Simulation summary

PBEsol ΔSCF on r2SCAN geometries predicts that a zirconium–zirconium defect pair (Zr$_{\mathrm{Al}}$–Zr$_{\mathrm{Al}}$) in AlN (aluminum nitride) (charge -2, atom: Zr with 5 N at 2.10 to 2.64 Å, part of the defect) (remark: such values missed their lab check, which had only other elements; less sure, as charge may have moved towards the hole) has a core-level Zr 3d binding-energy shift (relative to Zr on Al's site at charge +1) of -4.44 eV. PBEsol ΔSCF on HSE06 geometries gives a Zr atom (bonded to 7 O at 1.96 to 2.46 Å; 2.7 Å from the defect's centre; 0.9 Å into the amorphous ZrO2 from the interface) at an O vacancy (charge +2; 2.8 Å into the amorphous ZrO2 from the interface) in a stack of amorphous ZrO2 on amorphous SiO2 (remark: atoms' shifts narrowly missed their lab check; one small model of the interface; includes a wider rearrangement of the stack; atoms move off their sites) a core-level Zr 3d binding-energy shift (relative to the mean line inside the amorphous ZrO2 without the defect) of 0.77 eV, an initial-state part of the Zr 3d shift (relative to the mean line inside the amorphous ZrO2 without the defect) of 0.66 eV and a final-state (screening) part of the Zr 3d shift (relative to the mean line inside the amorphous ZrO2 without the defect) of 0.11 eV. r2SCAN ΔSCF gives Si on Al's site next to Zr on Al's site in α-Al2O3 (R-3c) (charge -2, atom: Zr with 6 O at 1.99 to 2.25 Å, part of the defect) (remark: such values missed their lab check, which had only other elements; less sure, as charge may have moved towards the hole) a core-level Zr 3d binding-energy shift (relative to Zr on Al's site at charge +1) of -3.36 eV and a final-state (screening) part of the Zr 3d shift (relative to Zr on Al's site at charge +1) of -0.45 eV. PBEsol ΔSCF on r2SCAN geometries predicts that La on Hf's site next to Zr on Hf's site in monoclinic HfO2 (P21/c) (charge -1, atom: Zr with 7 O at 1.97 to 2.26 Å, part of the defect) (remark: such values missed their lab check, which had only other elements) has a core-level Zr 3d binding-energy shift (relative to Zr on Hf's site at charge 0) of -0.34 eV.